DFT results

Compound; Symmetry; Functional; Formation energy [eV/atom]
cesium copper oxide CsCuO; I4/mmm; MACE-MPA-0 (machine-learned potential); -1.05